Computed values

HSE06-D3(BJ)//r²SCAN+rVV10 gives the etch step (*Ge)2(*GeH)Si(OH) + HBr(g) → (*Ge)(*GeH)SiBr(OH) + *GeH (HBr breaking the Si-Ge back bond) on Si₀.₅Ge₀.₅(100) with each Si–Ge dimer capped by OH at Si and H at Ge, alternating sides along the row (at the Si that starts bonded to O at 1.66, Ge at 2.39, Ge at 2.39 and Ge at 2.46 Å, whose 2.39 Å bond breaks, 1.22 nm² cell) (remark: not checked against measurements; one random arrangement of the alloy) an adsorption energy before reaction (negative if bound) of -0.53 eV, a reaction energy (from the separated reactants to the product) of -0.23 eV and a reaction energy (from the separated reactants to the product, at the best site found) of -0.52 eV.

r²SCAN+rVV10//rev-vdW-DF2 predicts that the reaction SiHI* → SiI* + H* on Co/Si-terminated CoSi2(110) (remark: the same calculation in rev-vdW-DF2 missed its lab check) has an activation barrier from the adsorbed reactant of 0.19 eV.

LAK ΔSCF on r²SCAN geometries gives a metal with a share of the trapped electrons at an O vacancy holding one H (charge -1; with two electrons trapped on metals) in amorphous indium gallium zinc oxide with an atomic ratio of In:Ga:Zn = 1:3:2 (remark: not checked against measurements; a learned potential made the glass; some sites may ionize in a larger cell; some sites aren't minima in HSE06; some sites include a lasting rearrangement of the glass; most sites are probably less stable than at charge +1) a scatter (1σ) of the core-level Ga 2p binding-energy shift (over 22 sites where that is Ga) of 0.33 eV.

HISS gives O_i near the SiO₂/4H-SiC interface, polar (0001) and (000-1) faces (3.1 Å into the amorphous SiO2 from interface 1, the Si face, (0001), of 4H-SiC against SiO2, bonded to 1 O + 1 Si at charge 0, bonded to 2 Si at charge -2, Fermi level at the VBM of 4H-SiC, against O2 molecules) (remark: one site in one model; not checked against measurements) a formation energy (charge 0) of 1.85 eV, a formation energy (charge -1) of 4.05 eV and a formation energy (charge -2) of 5.43 eV.

LAK on r²SCAN geometries predicts that an H atom (of a hydroxyl; nearest O at 1.020 and 1.52 Å; its O has Zn at 1.96 Å (which has 4 O), Zn at 2.00 Å (5 O), In at 2.29 Å (6 O)) at interstitial H (charge +1; as a hydroxyl; nearest metals Zn at 2.4 Å, Zn at 2.4 Å, Zn at 2.5 Å, In at 2.7 Å and Zn at 2.8 Å) in amorphous indium gallium zinc oxide with an atomic ratio of In:Ga:Zn = 1:1:2 (remark: such values missed their lab check, which had only other elements; a learned potential made the glass; includes a lasting rearrangement of the glass) has a quadrupole coupling C_Q of ²H of 0.143 MHz and a field-gradient asymmetry η of 0.06.

r²SCAN molecular dynamics gives the recoil ejection of HfBr from the surface of a-HfO₂ with 6.7 OH per nm², modified by swapping OH for Br at 1.7 per nm² (kick along the outward normal to the group HfBr as a whole, which has 5 Hf-O bonds to the surface and whose Hf lies 2.58 Å below the highest atom, 1.19 nm² cell at 0 K) (remark: not checked against measurements; may be off, as the trajectory didn't conserve energy well; a learned potential made the glass) an outward kinetic energy left to the HfBrO(OH)2 once it has escaped (estimated after a recoil of 16.45 eV) of 0.23 eV.

HSE06-D3(BJ)//r²SCAN+rVV10 gives the reaction O-Y(MeCp)2* + O3 → O-Y(MeCp)(MeCpO3)* (oxidant's insertion; following O-H* + Y(MeCp)3 → O-Y(MeCp)2* + MeCpH; the grafted Y is bonded to one O and one OH of the surface) on α-cristobalite SiO₂(101) with single silanols (one OH per surface Si) at 4.9 per nm² (1.63 nm² cell) (remark: not checked against measurements; an electron probably moves on adsorption; its electronic state is in doubt; one determinant describes ozone poorly; the surface has already gained unpaired spins) an activation barrier (from the adsorbed state) of 0.28 eV.

GGA-PBEsol predicts that scandium trialuminide (Pm3̄m) (L12 structure, in shear on (110) along [1-10], other stresses relaxed) (remark: not checked against measurements) has an engineering shear strain at the peak stress of 18.6 %.

r²SCAN-D4//ωB97X-D3(BJ) predicts that the abstraction reaction CH₃ + Ir(Me-amd)(CO)₂ → CH₄ + Ir(CH₃NC(CH₃)NCH₂)(CO)₂ (gas phase) (Me-amd: N,N'-dimethylacetamidinate) (remark: the same calculation in ωB97M-V missed its lab check on transition metals' reaction enthalpies) has a reaction enthalpy at 298 K of -73.2 kJ/mol.

optB88-vdW on rev-vdW-DF2 geometries gives an ordered monolayer of the thiol C7H8S (R-SH → RS* + ½ H2, R = benzyl) on (111) face of bare rhodium (4.6 molecules per nm², 2 per cell) (remark: not checked against measurements; noisy by about 0.05 eV) a work function of the uncoated surface of 5.47 eV.

r²SCAN predicts that an O atom (bonded to 2 Ga and 2 Zn; to 2 Ga and 1 Zn without the defect; 2.50 Å from the defect) at an O vacancy with one H 2.2 Å away (charge -1; as H on metal; the missing O was bonded to 1 Ga and 3 Zn; the metals nearest to the vacant site are Ga at 1.5 Å, Zn at 1.7 Å, Zn at 1.8 Å, Zn at 2.0 Å and Ga at 3.3 Å) in non-crystalline Ga-Zn oxide of metal composition Ga:Zn = 1:1 (remark: not checked against measurements; a learned potential made the glass; metals trap two of the electrons; without the cell's charged background, about 0.2 eV higher per unit of positive charge; with the core hole its sign may differ) has an initial-state O 1s binding-energy shift (relative to its element's mean in the defect-free film) of -0.01 eV and an initial-state O 1s binding-energy shift (relative to the same atom without the defect) of 0.16 eV.

ωB97M-V/C-PCM//B3LYP-D4 gives the aqueous cleavage of the Si-C bond of Si(OH)₃-CF₃ (a cluster model of a low-k film, as made or after a plasma) by HF₂⁻ (3 further explicit waters, etchant at 1 mol/L, associative path) (remark: this method missed its lab check) a Gibbs energy barrier at 25 °C (largest rise from the reactants or any minimum reached first) of 60.8 kJ/mol and a log10 of the Eyring rate per bond in s⁻¹ (25 °C, 1 mol/L of etchant) of 2.1.

optB88-vdW//rev-vdW-DF2 predicts that CH₃N(CH₃)CH₂CHNCH(ads) → N(CH₃)₂(ads) + CH₂CHNCH(ads) on NiAl(100) with Al termination (remark: not checked against measurements) has a reaction energy (each species adsorbed separately) of -0.65 eV.

r²SCAN+rVV10 gives antimony(III) telluride (R3̄m) (tetradymite structure, in tension along [2-1-10], other stresses relaxed) (remark: not checked against measurements; in r2SCAN+rVV10 an instability sets in before the peak) an engineering tensile strain at the peak stress of 24.2 %.

PBEsol ΔSCF on r²SCAN+rVV10 geometries predicts that a surface N atom (bonded to 2 H and Ga, and to Mo of the adsorbate; 0.1 Å above the adsorbate-free surface's top heavy atom) beside intact adsorbed MoO2Cl2 on NH₂/H-terminated GaN(101̄0) (one NH₂ on each top-layer Ga, one H on each top-layer N) (coverage 1.01 per nm²) (remark: its lab check passed, but had no case like this) has a core-level N 1s binding energy (from the vacuum level of the adsorbate-free surface, calibrated to one measured line) of 402.29 eV and a core-level N 1s binding-energy shift (relative to the substrate's own line) of 1.06 eV.

transition-state theory on HSE06-D3(BJ)//r²SCAN+rVV10 predicts that the etch step (*Si)3SiBr + H2O(g) → (*Si)2SiBr(OH) + *SiH (H2O breaking the Si-Si back bond) on (111) surface of silicon with every outermost atom terminated by a single bromine atom (1.15 nm² cell) (remark: r2SCAN+rVV10 missed its lab check on barriers; a higher saddle may lie on the way) has a log10 of the rate constant of crossing the barrier in s⁻¹ (from the adsorbed state, 25 °C) of -37.7.